{"compound": "L12 Fe₃Ga", "system": "Ir substitutional on Ga, 1 of 8 replaced", "method": "DFT (PBEsol)", "remark": "doubtful: two programs disagree under PBEsol", "total spin magnetic moment of the cell [Bohr magnetons]": 52.23}
{"compound": "wolframite-type MgMoO4", "space_group": "P2/c", "system": "In substituting for Mg, 1 in 4", "method": "DFT-LDA", "remark": "doubtful", "total spin magnetic moment of the cell [Bohr magnetons]": 0.167, "largest local spin magnetic moment μ_spin [Bohr magnetons]": 0.067}
{"compound": "K₂B₂Se₇", "space_group": "P1̄", "system": "neutral antisite Se on the B sublattice, calculated in a cell of 44 atoms", "method": "r2SCAN meta-GGA", "total spin magnetic moment of the cell [Bohr magnetons]": 1, "largest local spin magnetic moment μ_spin [Bohr magnetons]": 0.298}
{"compound": "Lu₂Si₂O₇", "space_group": "C2/m", "system": "Ag substitutional on Lu, 1 of 6 replaced", "method": "r2SCAN meta-GGA", "total spin magnetic moment of the cell [Bohr magnetons]": 2, "largest local spin magnetic moment μ_spin [Bohr magnetons]": 0.795}
{"compound": "Ca2Al2O5", "space_group": "Ima2", "system": "As substituting for O (site 1 of 3), 10% As", "method": "r2SCAN meta-GGA", "total spin magnetic moment of the cell [Bohr magnetons]": 1, "largest local spin magnetic moment μ_spin [Bohr magnetons]": 0.495}
{"compound": "Tl₄Br₃At", "space_group": "Cmmm", "system": "Zn substitutional on Tl (next to 2 At and 4 Br), 1 of 16 replaced", "method": "r²SCAN+rVV10", "total spin magnetic moment of the cell [Bohr magnetons]": 1, "largest local spin magnetic moment μ_spin [Bohr magnetons]": 0.393}
{"compound": "Sr₂InSbO₆", "space_group": "C2/m", "system": "neutral Sr vacancy, calculated in a cell of 30 atoms", "method": "r2SCAN meta-GGA", "total spin magnetic moment of the cell [Bohr magnetons]": 2, "largest local spin magnetic moment μ_spin [Bohr magnetons]": 0.352}
{"compound": "Cd₅ZnSe₆", "space_group": "P3m1", "system": "neutral antisite Zn on the Se sublattice (site 5 of 6), calculated in a cell of 36 atoms", "method": "DFT (PBEsol)", "remark": "doubtful: the moment doesn't fit the electron count, so bands are partly filled on this k-mesh", "total spin magnetic moment of the cell [Bohr magnetons]": 1, "largest local spin magnetic moment μ_spin [Bohr magnetons]": 0.099}